Computed values

Task: estimate the HSE06 result for ZrAt2Br in No. 63.
Answer: computed band gap E_g 0.00 eV

Q: What does HSE06 give for SnPtO4 in No. 12?
A: The computed band gap E_g is 3.80 eV.